Simulation summary

Crystal & Space group & Functional & Computed largest eigenvalue gap in the neighborhood of the Fermi level [eV] & Computed HOMO-LUMO gap [eV] \\
\hline
In2GaAlSb4 & Amm2 & DFT (r2SCAN) & 0.222 & 0.222 \\